Computed values

DFT-r2SCAN predicts that Al2Ga2N2PSb [Amm2] has a mean distance from Al to its 2 nearest neighbours of 1.987 Å.